| formula | symmetry | case | theory | remark | result |
|---|---|---|---|---|---|
| iridium interstitial in amorphous La2Hf2O7 | - | total cell charge -1, mean over cells of the lowest-energy site | DFT (r2SCAN) | a learned potential made the glass | Bader charge on the Ir atom -0.54 e; total magnetic moment 0.0 μ_B |
| Ni3Si | Pm-3m, no. 221 | Ir at the Si position (Ir_Si) | DFT (r2SCAN) | - | Bader charge on Ir -0.48 e; local magnetic moment on Ir 0.85 μ_B; relaxation volume 6.1 Å^3; shortest iridium-nickel distance 2.49 Å |
| W | Pm-3n | Ir migration by the vacancy mechanism, on W's site, paired with a vacancy of W | DFT (r2SCAN) | - | QTAIM charge of Ir in the ground-state configuration -1.55 e; magnetic moment of the iridium atom in the minimum-energy configuration 0 μ_B; defect-induced volume change upon relaxation, lowest-energy state -8.9 Å^3; minimum Ir-W distance in the ground state 2.76 Å |
| Ta2C | P-3m1, no. 164 | Ir interstitial migration | DFT (r2SCAN) | - | QTAIM charge of Ir in the ground-state configuration -2.03 e; magnetic moment of the iridium atom in the minimum-energy configuration 0 μ_B; defect-induced volume change upon relaxation, lowest-energy state 20.9 Å^3; minimum Ir-Ta distance in the ground state 2.32 Å |
| bare Ir(111) | - | Ir atom (bonded to 5 C, and to 3 Ir of the surface) of intact adsorbed (1,3-cyclohexadiene)(methylcyclopentadienyl)iridium, coverage 0.98 per nm² | r2SCAN on r2SCAN+rVV10 geometries | partly dissociated, with a bond stretched by over 18% | Bader atomic charge q(Ir) in the electronic ground state 0.37 e; atoms-in-molecules (AIM) charge on Ir with the core vacancy present and its charge counted 0.17 e; number of electrons gained by the adsorbate on core-hole formation from Bader analysis, which overestimates the charge transfer 1.04 |
| TaN | P-62m, no. 189 | Ir interstitial migration | DFT (r2SCAN) | - | net Bader charge of the Ir atom in the transition state -0.59 e; transition-state iridium magnetic moment 0 μ_B; transition-state relaxation volume 20.7 Å^3; shortest Ir–N separation in the transition-state geometry 1.94 Å; shortest Ir–Ta separation in the transition-state geometry 2.22 Å |
| TaC | Fm-3m, no. 225 | vacancy-assisted Ir migration, on the C sublattice, in a pair with one C vacancy | DFT (r2SCAN) | - | QTAIM charge of Ir in the ground-state configuration -1.55 e; magnetic moment of the iridium atom in the minimum-energy configuration 0 μ_B; defect-induced volume change upon relaxation, lowest-energy state 13.7 Å^3; minimum Ir-Ta distance in the ground state 2.44 Å; minimum Ir-C distance in the ground state 3.17 Å |
| an extra Ir atom in amorphous AlN | - | charge +2, mean over cells' lowest sites | DFT (r2SCAN) | a learned potential made the glass; charge or spin leaves the guest in some cells | Bader charge on the Ir atom -0.07 e; total magnetic moment 1 μ_B |
| extra Ir atom in OSG (SiCOH) with a CH3:Si ratio of 1:3 | - | total cell charge -1, mean over cells of the lowest-energy site | DFT (r2SCAN) | the glass is a bond-switching model | Bader charge on the Ir atom -0.49 e; total magnetic moment 0.0 μ_B |
| iridium interstitial in amorphous La2Si2O7 | - | net charge 0, mean of the cells | DFT (r2SCAN) | a learned potential made the glass | QTAIM charge of Ir at the transition state of migration 0.01 e; net spin moment at the migration saddle point 1 μ_B; first-neighbor distance of Ir at the saddle point for migration 1.92 Å; distortion energy of the amorphous matrix at the saddle point for migration 2.45 eV |
| NbN | P-6m2 | Ir migration by the interstitial mechanism | DFT (r2SCAN) | - | QTAIM charge of Ir in the ground-state configuration -0.58 e; magnetic moment of the iridium atom in the minimum-energy configuration 0 μ_B; defect-induced volume change upon relaxation, lowest-energy state 25.6 Å^3; minimum Ir-N distance in the ground state 1.92 Å; minimum Ir-Nb distance in the ground state 2.33 Å |
| VN | P-6m2 | Ir migration by the interstitial mechanism | DFT (r2SCAN) | - | QTAIM charge of Ir in the ground-state configuration -0.44 e; magnetic moment of the iridium atom in the minimum-energy configuration 0 μ_B; defect-induced volume change upon relaxation, lowest-energy state 25.8 Å^3; minimum Ir-N distance in the ground state 1.92 Å; minimum Ir-V distance in the ground state 2.19 Å |